Computed values

| formula | case | theory | remark | result |
|---|---|---|---|---|
| gaseous SiH(NH2)2 | name: diamidohydridosilicon | ωB97M-V//ωB97X-D3(BJ) | not checked against measurements | vertical ionization energy 7.13 eV; AIE 5.73 eV; electron affinity at the fixed neutral geometry 0.09 eV; adiabatic electron affinity (EA_a) 0.87 eV; vertical electron detachment energy of the anion 1.73 eV |
| gaseous Al(PH3) | name: (phosphine)aluminium | ωB97M-V//ωB97X-D3(BJ) | not checked against measurements | vertical ionization energy 5.36 eV; AIE 5.17 eV; electron affinity at the fixed neutral geometry 0.18 eV; adiabatic electron affinity (EA_a) 0.32 eV; vertical electron detachment energy of the anion 0.44 eV |
| gaseous SbCl2I | name: dichloroiodoantimony | B2GP-PLYP-D3(BJ)//ωB97X-D3(BJ) | not checked against measurements | vertical ionization energy 9.73 eV; AIE 9.56 eV; adiabatic electron affinity (EA_a) 2.00 eV |
| gaseous TeF3 | name: tellurium trifluoride | B2GP-PLYP-D3(BJ)//ωB97X-D3(BJ) | not checked against measurements | vertical ionization energy 10.58 eV; AIE 8.47 eV; electron affinity at the fixed neutral geometry 2.65 eV; vertical electron detachment energy of the anion 3.18 eV |
| gaseous ClCN | name: cyanogen chloride | CCSD(T)//ωB97X-D3(BJ) | - | vertical ionization energy 12.54 eV; AIE 12.30 eV; adiabatic electron affinity (EA_a) 0.91 eV |
| gaseous Mg(tBu)Cl | name: (tert-butyl)chloromagnesium | ωB97M-V//ωB97X-D3(BJ) | not checked against measurements | vertical ionization energy 8.45 eV; AIE 7.68 eV; electron affinity at the fixed neutral geometry 0.01 eV; adiabatic electron affinity (EA_a) 0.60 eV; vertical electron detachment energy of the anion 1.15 eV |
| gaseous SnH3(OSiMe3) | name: trihydrido(trimethylsiloxo)tin | ωB97M-V//ωB97X-D3(BJ) | not checked against measurements | vertical ionization energy 9.75 eV; AIE 8.86 eV; adiabatic electron affinity (EA_a) 0.14 eV; vertical electron detachment energy of the anion 1.93 eV |
| gaseous Br2 | name: bromine | ωB97M-V//ωB97X-D3(BJ) | - | vertical ionization energy 10.44 eV; AIE 10.36 eV |
| gaseous BMe(OEt) | name: ethoxo(methyl)boron | PBE0-D3(BJ)//ωB97X-D3(BJ) | not checked against measurements | vertical ionization energy 7.36 eV; AIE 5.64 eV; adiabatic electron affinity (EA_a) 0.00 eV; vertical electron detachment energy of the anion 0.28 eV |
| gaseous SiMe3(SH) | name: trimethyl(sulfanyl)silane | B2GP-PLYP-D3(BJ)//ωB97X-D3(BJ) | not checked against measurements | vertical ionization energy 9.25 eV; AIE 8.93 eV |
| gaseous Ge(SiH3)2 | name: bis(silyl)germanium | r2SCAN-D4//ωB97X-D3(BJ) | this method's mean absolute error is over its lab check's limit | vertical ionization energy 8.48 eV |
| gaseous Pd(acac) | name: (acetylacetonato)palladium | PBE0-D3(BJ)//ωB97X-D3(BJ) | not checked against measurements | vertical ionization energy 7.84 eV; AIE 7.47 eV; electron affinity at the fixed neutral geometry 0.38 eV; adiabatic electron affinity (EA_a) 0.69 eV; vertical electron detachment energy of the anion 1.27 eV |
| gaseous SbFCl | name: chlorofluoroantimony | r2SCAN-D4//ωB97X-D3(BJ) | not checked against measurements | vertical ionization energy 8.56 eV; AIE 8.49 eV; electron affinity at the fixed neutral geometry 1.31 eV |
| gaseous WSCl3 | name: trichlorosulfidotungsten | r2SCAN-D4//ωB97X-D3(BJ) | not checked against measurements | vertical ionization energy 7.81 eV; AIE 7.53 eV; electron affinity at the fixed neutral geometry 2.09 eV; adiabatic electron affinity (EA_a) 2.35 eV; vertical electron detachment energy of the anion 2.57 eV |
| gaseous TiHF3 | name: trifluorohydridotitanium | B2GP-PLYP-D3(BJ)//ωB97X-D3(BJ) | not checked against measurements | vertical ionization energy 12.28 eV; adiabatic IE with rearrangement upon ionization 9.45 eV; electron affinity at the fixed neutral geometry 0.79 eV; adiabatic electron affinity (EA_a) 1.57 eV; vertical electron detachment energy of the anion 2.23 eV |
| gaseous MeNH2 | name: methylamine | PBE0-D3(BJ)//ωB97X-D3(BJ) | - | vertical ionization energy 9.53 eV; AIE 8.78 eV |
| gaseous In(O)Me | name: methyloxoindium | CCSD(T)//ωB97X-D3(BJ) | not checked against measurements | vertical ionization energy 8.99 eV; AIE 8.71 eV; adiabatic electron affinity (EA_a) 0.77 eV |
| gaseous HfCl2(NMe2) | name: dichloro(dimethylamido)hafnium | CCSD(T)//ωB97X-D3(BJ) | not checked against measurements | vertical ionization energy 6.96 eV; AIE 6.82 eV; electron affinity at the fixed neutral geometry 0.89 eV; adiabatic electron affinity (EA_a) 0.97 eV; vertical electron detachment energy of the anion 1.11 eV |
| gaseous Ca(O2CH) | name: (formato)calcium | PBE0-D3(BJ)//ωB97X-D3(BJ) | not checked against measurements | vertical ionization energy 5.61 eV; AIE 5.49 eV; electron affinity at the fixed neutral geometry 0.71 eV; adiabatic electron affinity (EA_a) 0.76 eV; vertical electron detachment energy of the anion 0.82 eV |
| gaseous WF5(SMe) | name: pentafluoro(methanethiolato)tungsten | ωB97M-V//ωB97X-D3(BJ) | not checked against measurements | vertical ionization energy 10.33 eV; AIE 9.37 eV; electron affinity at the fixed neutral geometry 2.77 eV; adiabatic electron affinity (EA_a) 3.28 eV; vertical electron detachment energy of the anion 3.69 eV |
| gaseous WOF2 | name: difluorooxotungsten | B2GP-PLYP-D3(BJ)//ωB97X-D3(BJ) | not checked against measurements | vertical ionization energy 9.30 eV; AIE 9.18 eV; electron affinity at the fixed neutral geometry 1.16 eV; adiabatic electron affinity (EA_a) 1.47 eV; vertical electron detachment energy of the anion 1.89 eV |
| gaseous Sb(NMe2)3 | name: tris(dimethylamido)antimony | r2SCAN-D4//ωB97X-D3(BJ) | not checked against measurements | vertical ionization energy 6.97 eV; AIE 6.82 eV |
| gaseous W(N2) | name: (dinitrogen)tungsten | CCSD(T)//ωB97X-D3(BJ) | not checked against measurements; includes a large, rough spin-orbit shift; a ground state's spin is unsure | vertical ionization energy 7.04 eV; AIE 7.02 eV; electron affinity at the fixed neutral geometry 0.59 eV |
| gaseous Si(OtBu)2 | name: bis(tert-butoxo)silicon | ωB97M-V//ωB97X-D3(BJ) | not checked against measurements | vertical ionization energy 8.53 eV; AIE 7.95 eV |